Simulation summary

C6H5NO3 (P21/m), at 2 GPa / CAM-B3LYP / calculated energy gap 6.58 eV
Hf4ZrVN4 (Cm) / HSE06 hybrid DFT / calculated energy gap 0.00 eV
Mg2Pd6B (Fm-3m, no. 225) / DFT-LDA / calculated energy gap 0.00 eV
Hf3Zr2VN6 (P3m1), -1% biaxial strain in the (0001) plane / HLE17 / calculated energy gap 0.00 eV
ordered HgS0.5Te0.5 (I-42d, no. 122) / HLE17 / calculated energy gap 0.00 eV
Ta2W3Pb (Cmmm, no. 65) / DFT (PBEsol) / calculated energy gap 0.00 eV
COS (R3m, no. 160), at 2 GPa / TM / calculated energy gap 4.63 eV
Nb2V3Mo (R-3m, no. 166) / r2SCAN+rVV10 / calculated energy gap 0.00 eV
Hg4SeSTe2 (I-4, no. 82) / r2SCAN meta-GGA / calculated energy gap 0.00 eV
Hf3ZrS8 (R-3m) / r2SCAN+SOC / calculated energy gap 1.12 eV
CBrN (Pmmn, no. 59) / HSE06+D3 / calculated energy gap 6.50 eV
Hg2Zn2SeTe3 (P3m1, no. 156), at the lattice parameters of Pb2Zn2SeTe3 / HSE06 hybrid DFT / calculated energy gap 0.00 eV
TeS3O8 (C2, no. 5) / HSE06 hybrid DFT / calculated energy gap 3.71 eV
CdHfF6 (R-3, no. 148) / HSE06 hybrid DFT / calculated energy gap 8.07 eV
CuCdGe2As4 (I-4), +2.4% biaxial strain in the (001) plane / WC / calculated energy gap 0.00 eV
Rb2TeCl4I2 (I4/m), on the lattice of Cs2TeCl4I2 / r2SCAN meta-GGA / calculated energy gap 2.20 eV
Fe4Pt4Ni (I4/mmm, no. 139), at 4 GPa / HSE06 hybrid DFT / calculated energy gap 0.00 eV
VWS3Se (P3m1, no. 156), at 8 GPa / DFT-LDA / calculated energy gap 0.00 eV
Cd2HgS2Te (Cm, no. 8) / optB86b-vdW / calculated energy gap 0.00 eV
KTlI2 (R-3m) / GLLB-SC / calculated energy gap 5.23 eV
Sc3InAl2N6 (Amm2, no. 38) / r2SCAN-L / calculated energy gap 0.98 eV
SrMn2N3 (Cmcm), on the lattice of BaMn2N3 / r2SCAN meta-GGA / calculated energy gap 0.00 eV
Pd2MnGa (Fm-3m, no. 225), at 5 GPa / WC / calculated energy gap 0.00 eV
La6FeBi2 (P-62m, no. 189) / HSE06 hybrid DFT / calculated energy gap 0.00 eV